Calculated properties

Calculations on the gas-phase dissociative ionization e⁻ + La(NH2)(NMe2)2 → La(NH2)(NMe2)⁺ + NMe2 + 2 e⁻ with B2GP-PLYP-D3(BJ)//ωB97X-D3(BJ) (remark: not checked against measurements) yield a 0 K thermochemical threshold energy of 8.22 eV.
With B2GP-PLYP-D3(BJ)//ωB97X-D3(BJ), we obtain for the gas-phase dissociative ionization e⁻ + InMe(SMe) → InMe + SMe⁺ (rearranged) + 2 e⁻ (remark: not checked against measurements) a 0 K thermochemical threshold energy of 9.45 eV.
With B2GP-PLYP-D3(BJ)//ωB97X-D3(BJ), we obtain for the gas-phase ion-pair formation e⁻ + La(OH)(OiPr)2 → La(OiPr)2⁺ + OH⁻ + e⁻ (remark: not checked against measurements) a 0 K thermochemical threshold energy of 8.04 eV.
Calculations on the gas-phase dissociative ionization e⁻ + Co(MeCp)(chd) → Co(MeCp)⁺ + chd + 2 e⁻ (chd: 1,3-cyclohexadiene) with PBE0-D3(BJ)//ωB97X-D3(BJ) (remark: not checked against measurements; the double hybrid and the other functionals disagree) yield a 0 K thermochemical threshold energy of 8.94 eV.
With CCSD(T)//ωB97X-D3(BJ), we obtain for the gas-phase dissociative electron attachment e⁻ + Co(CO)(NO)(CNMe) → Co(CO)(NO)⁻ + CNMe (CNMe: methyl isocyanide) (remark: not checked against measurements; some of this molecule's thresholds have a large triples correction) a 0 K thermochemical threshold energy of 0.33 eV.
Calculations on the gas-phase dissociative electron attachment e⁻ + SeMe(OSiMe3) → Se(OSiMe3) + CH3⁻ with PBE0-D3(BJ)//ωB97X-D3(BJ) (remark: not checked against measurements) yield a 0 K thermochemical threshold energy of 2.61 eV.
With CCSD(T)//ωB97X-D3(BJ), we obtain for the gas-phase dissociative electron attachment e⁻ + SnHEt3 → SnHEt2 + C2H5⁻ (remark: not checked against measurements) a 0 K thermochemical threshold energy of 3.03 eV.
With B2GP-PLYP-D3(BJ)//ωB97X-D3(BJ), we obtain for the gas-phase ion-pair formation e⁻ + TiCl3(NMe2) → TiCl3⁻ + NMe2⁺ (rearranged) + e⁻ (remark: not checked against measurements) a 0 K thermochemical threshold energy of 7.12 eV.
Calculations on the gas-phase dissociative electron attachment e⁻ + Te(NEtMe)2 → Te(NEtMe) + NEtMe⁻ with r2SCAN-D4//ωB97X-D3(BJ) (remark: not checked against measurements) yield a 0 K thermochemical threshold energy of 0.94 eV.
With ωB97M-V//ωB97X-D3(BJ), we obtain for the gas-phase ion-pair formation e⁻ + SiCl2(NMe2)2 → SiCl2(NMe2)⁻ + NMe2⁺ (rearranged) + e⁻ (remark: not checked against measurements) a 0 K thermochemical threshold energy of 7.61 eV.
Calculations on the gas-phase dissociative electron attachment e⁻ + Ti(OMe)3(OSiMe3) → Ti(OMe)3 + OSiMe3⁻ with B2GP-PLYP-D3(BJ)//ωB97X-D3(BJ) (remark: not checked against measurements) yield a 0 K thermochemical threshold energy of 2.07 eV.
With B2GP-PLYP-D3(BJ)//ωB97X-D3(BJ), we obtain for the gas-phase dissociative electron attachment e⁻ + Hf(GeH3)(NMe2)3 → Hf(NMe2)3 + GeH3⁻ (remark: not checked against measurements) a 0 K thermochemical threshold energy of 1.78 eV.
Calculations on the gas-phase ion-pair formation e⁻ + Co(CO)2(NO)(NMe3) → Co(CO)2(NO)⁻ + NMe3⁺ + e⁻ with PBE0-D3(BJ)//ωB97X-D3(BJ) (remark: not checked against measurements) yield a 0 K thermochemical threshold energy of 6.90 eV.
Calculations on the gas-phase dissociative electron attachment e⁻ + Mo(C4H6)(CO)2 → Mo(CO)2⁻ + 1,3-C4H6 (ligand: butadiene) with CCSD(T)//ωB97X-D3(BJ) (remark: not checked against measurements) yield a 0 K thermochemical threshold energy of 1.67 eV.
With ωB97M-V//ωB97X-D3(BJ), we obtain for the gas-phase ion-pair formation e⁻ + SiEt(NMe2) → SiEt⁻ + NMe2⁺ (rearranged) + e⁻ (remark: not checked against measurements) a 0 K thermochemical threshold energy of 9.03 eV.
Calculations on the gas-phase dissociative ionization e⁻ + Sb(NHMe)3 → Sb(NHMe)2 + NHMe⁺ (rearranged) + 2 e⁻ with CCSD(T)//ωB97X-D3(BJ) (remark: not checked against measurements) yield a 0 K thermochemical threshold energy of 8.63 eV.